First-principles data

We ran PET-OMAD-S (machine-learned potential) on Mo5 Ta3 in No. 107 and found that its lowest optical phonon at the zone centre (negative if imaginary) is 124.7 cm⁻¹.
When CaNi2Ga2 in I4/mmm is calculated with DFT (PBEsol), the lowest optical phonon at the zone centre (negative if imaginary) is 118.1 cm⁻¹.
We ran PET-OMat-S (machine-learned potential) on Mo3 Ti4 in No. 12 and found that its lowest optical phonon at the zone centre (negative if imaginary) is 146.8 cm⁻¹.
When ordered BiSbSe1.5Te1.5 in No. 10 is calculated with DFT-LDA, the lowest optical phonon at the zone centre (negative if imaginary) is 39.43 cm⁻¹.